CsCl-type ruthenium monosilicide (space group Pm$\bar{3}$m, No. 221) was studied in PBEsol, where its average DOS within approximately ±0.2 eV of the Fermi level equals 0.116 states/eV per atom, its G$_{VRH}$ equals 120.6 GPa, its polycrystalline Young's modulus (Hill) equals 316.2 GPa, its elastic constant C$_{11}$ equals 540.2 GPa, its elastic constant C$_{12}$ equals 148.3 GPa and its elastic constant C$_{44}$ equals 86.20 GPa.
TiSi$_2$C$_2$Sn (space group P3m1, No. 156) (at 4 GPa) was studied in vdW-DF, where its average DOS within approximately ±0.2 eV of the Fermi level equals 0.406 states/eV per atom and its largest local spin magnetic moment μ$_{spin}$ equals 0.173 Bohr magnetons.
CdCo$_3$O$_4$ (space group Pm$\bar{3}$m, No. 221) was studied in PBEsol (remark: not the ground state), where its average DOS within approximately ±0.2 eV of the Fermi level equals 1.590 states/eV per atom, its spin polarization around the Fermi energy equals -87.81 % and its largest local spin magnetic moment μ$_{spin}$ equals 2.579 Bohr magnetons.
Within revPBE, Li (lithium) (space group Fm$\bar{3}$m, No. 225) is found to have an average DOS within approximately ±0.2 eV of the Fermi level of 0.499 states/eV per atom and an avg. Fermi velocity v$_F$ of 8.048 10⁵ m/s.
Within PBE, PbZnTe$_2$ (space group I4/mcm, No. 140) is found to have an average DOS within approximately ±0.2 eV of the Fermi level of 0.526 states/eV per atom.
Within PW91, Au$_2$In$_3$Ag (space group R3m, No. 160) is found to have an average DOS within approximately ±0.2 eV of the Fermi level of 0.330 states/eV per atom.
A sheet of WReS3Se was studied in PBEsol+SOC, where its average DOS within approximately ±0.2 eV of the Fermi level equals 0.505 states/eV per atom.
PtNiGeSi (space group Pmc2$_1$, No. 26) ((001) plane strained biaxially by -1%) was studied in PBEsol, where its average DOS within approximately ±0.2 eV of the Fermi level equals 0.245 states/eV per atom, its E(ε) − E(0) equals 2.275 meV atom⁻¹ and its average in-plane stress (tensile positive) equals -2.580 GPa.
TaO$_2$ (tantalum dioxide) (space group P4$_2$/mnm, No. 136) (lattice fixed to that of HfO$_2$) was studied in LDA, where its average DOS within approximately ±0.2 eV of the Fermi level equals 0.679 states/eV per atom.
Ga$_2$NP (space group P3m1, No. 156) ((0001) plane strained biaxially by -1%) was studied in PBE, where its average DOS within approximately ±0.2 eV of the Fermi level equals 0.086 states/eV per atom, its E(ε) − E(0) equals 2.198 meV atom⁻¹ and its average in-plane stress (tensile positive) equals -2.228 GPa.
Within PBEsol, Pt$_3$NiGeSi$_3$ (space group Pm, No. 6) is found to have an average DOS within approximately ±0.2 eV of the Fermi level of 0.283 states/eV per atom.
B2 TiFe ((001) plane strained biaxially by +3.6%) was studied in LDA (remark: doubtful), where its average DOS within approximately ±0.2 eV of the Fermi level equals 0.390 states/eV per atom.